Computed values

Q: What does HSE06 give for GeSiCSn (space group I2₁2₁2₁, No. 24) (+1% uniaxial strain along [010])?
A: The electron effective mass is 0.34 m0.

Q: What does vdW-DF-cx give for PdTeBr (space group C2/m, No. 12) (remark: doubtful: the gap is so narrow that the bands may be inverted)?
A: The electron effective mass is 0.28 m0.

Q: What does HSE06 give for LiNbO3-type LiTaO₃ (-1% uniaxial strain along [1-100])?
A: The electron effective mass is 0.96 m0.

Task: estimate the rev-vdW-DF2 result for BiSF (space group P63mc) (on the lattice of BiSeF).
Answer: electron effective mass 0.53 m0